DFT results

Calculations on Sc₂Pd₃ [Cmcm] with r²SCAN yield an adhesion work on the Cu(111) surface (r2SCAN meta-GGA) of 2.35 J/m2 and an adhesion-to-cohesion ratio for contact with copper (111) at the r²SCAN level of 0.748. With r²SCAN, we obtain for Sc₈ZrN₆ [C2/m] (partner: Cu(111), face: (3 1 2)) an adhesion work on the Cu(111) surface (r2SCAN meta-GGA) of 1.82 J/m2, an adhesion-to-cohesion ratio for contact with copper (111) at the r²SCAN level of 0.58 and a r²SCAN-calculated excess energy per unit area of the interface with Cu(111) of 1.09 J/m2.